Simulation summary

GeSn7 [P-43m], P substituting for Ge, 1 in 4
functional: PET-OMat-S (machine-learned potential)
ΔE_sub: 0.31 eV

ZrOS [P213], Se substituting for S, 1 in 8
functional: LAK
remark: doubtful: it includes the strain energy of another functional's geometry
ΔE_sub: 0.79 eV

TiMo3Al2C2 [P3m1], P substituting for C (next to 3 Mo and 3 Ti), 1 in 8
functional: DFT-PBE
remark: doubtful: it includes the strain energy of another functional's geometry
ΔE_sub: 1.53 eV

rhombohedral CdHgSTe [R3m], Sb replacing Te, 1 in 7
functional: DFT-PBEsol
ΔE_sub: 1.29 eV

cubic BaSnO3 [Pm-3m], Sr substituting for Ba, 1 in 7
functional: r2SCAN+D3(BJ)
remark: doubtful: it includes the strain energy of another functional's geometry
ΔE_sub: -0.02 eV

tetragonal PtCuAl₄ [I422], Fe replacing Al, 1 in 16
functional: DFT-PBE
ΔE_sub: 1.03 eV

monoclinic Mg₅Zn [P2/m], Ag replacing Zn, 1 in 4
functional: DFT-PBEsol
ΔE_sub: -0.33 eV

trigonal YScInN₃ [P3m1], Pb replacing In, 1 in 4
functional: WC
remark: doubtful: it includes the strain energy of another functional's geometry
ΔE_sub: 2.32 eV

2H-gallium(III) phosphide, Si replacing Ga, under -0.75% of biaxial strain in the (0001) plane, 1 in 18
functional: DFT-PBEsol
ΔE_sub: 1.25 eV

rhombohedral InGaAl₂O₆ [R3], Sn replacing Al (site 2 of 2), 1 in 8
functional: DFT-PBEsol
ΔE_sub: 5.40 eV

trigonal HfSnS₃Se [P3m1], As replacing S (site 2 of 3), 1 in 12
functional: PBE+D3(BJ)
ΔE_sub: 2.76 eV

TiSnS4 [P2/m], Hf substituting for Ti, 1 in 4
functional: optB88-vdW
remark: doubtful: it includes the strain energy of another functional's geometry
ΔE_sub: -0.92 eV

KNaSe [F-43m], P substituting for Se, 1 in 8
functional: DFT-r2SCAN
ΔE_sub: 3.52 eV

tetragonal BaAl₄ [I4/mmm], Si replacing Al (5-fold site), under +1.5% of biaxial strain in the (001) plane, 1 in 20
functional: rev-vdW-DF2
remark: doubtful: it includes the strain energy of another functional's geometry
ΔE_sub: 0.14 eV

rhombohedral CoAg [R3̄m], Mg replacing Ag, 1 in 16
functional: DFT-r2SCAN
remark: doubtful: it includes the strain energy of another functional's geometry
ΔE_sub: -1.00 eV

hexagonal HfSSe [P6̄m2], Te replacing Se, 1 in 8
functional: MACE-MPA-0 (machine-learned potential)
remark: doubtful: it includes the strain energy of another functional's geometry
ΔE_sub: 0.80 eV